| Formula | Symmetry | Case | Theory | Surface energy averaged over both terminations [J m⁻²] | Average tensile surface stress (τ11 + τ22)/2 [N/m] |
|---|---|---|---|---|---|
| MoBe12 | I4/mmm | (101) surface, ending in Be over 4 Be and, on the other side, ending in Be over MoBe4 | r²SCAN | 2.36 | 1.7 |